Simulation summary

optB88-vdW gives In2SnGeTe6 (P31m) an energy of mixing from InGeTe3 and InSnTe3 in the P-31m structure of 1.939 meV/atom.